First-principles data

LaNdRhIrO6 [Cm, No. 8]
functional: r²SCAN
mass per unit volume: 9.15 g/cm³
energy above the lowest-energy combination of other phases: 75 meV atom⁻¹

Ba3P [P6_3/mcm, No. 193]
functional: r2SCAN+rVV10
mass per unit volume: 3.32 g/cm³
energy above the lowest-energy combination of other phases: 95 meV atom⁻¹
crystal binding energy relative to isolated atoms: 3.26 eV per atom
electronic density of states at the Fermi level N(EF): 0.81 per eV per atom

CoBO3 [Ama2, No. 40]
functional: r²SCAN
mass per unit volume: 4.57 g/cm³
energy above the lowest-energy combination of other phases: 128 meV atom⁻¹
crystal binding energy relative to isolated atoms: 5.69 eV per atom

Mo4TcSiB2 [I4/mcm, No. 140]
functional: DFT-LDA
mass per unit volume: 9.18 g/cm³
energy above the lowest-energy combination of other phases: 39 meV atom⁻¹
electronic density of states at the Fermi level N(EF): 0.69 per eV per atom

Sr5V3O13 [P-3, No. 147]
functional: r²SCAN
mass per unit volume: 4.16 g/cm³
energy above the lowest-energy combination of other phases: -4 meV atom⁻¹
crystal binding energy relative to isolated atoms: 5.91 eV per atom

Pd2Cd [R-3m, No. 166]
functional: rev-vdW-DF2
mass per unit volume: 11.02 g/cm³
electronic density of states at the Fermi level N(EF): 0.436 per eV per atom

Os3O8Br2 [I4/mmm, No. 139]
functional: r2SCAN+rVV10
mass per unit volume: 6.89 g/cm³
energy above the lowest-energy combination of other phases: 37 meV atom⁻¹
crystal binding energy relative to isolated atoms: 4.87 eV per atom
electronic density of states at the Fermi level N(EF): 0.46 per eV per atom

Cs2NaGaOS2 [P21/c]
functional: r²SCAN
mass per unit volume: 3.68 g/cm³
energy above the lowest-energy combination of other phases: 50 meV atom⁻¹
crystal binding energy relative to isolated atoms: 3.49 eV per atom